First-principles data

crystal; symmetry; functional; mean phonon frequency (Ca) [cm-1]; mean phonon frequency (Al) [cm-1]; mean phonon frequency (N) [cm-1]
Ca3AlN3; P21/c, no. 14; r2SCAN; 216; 426; 434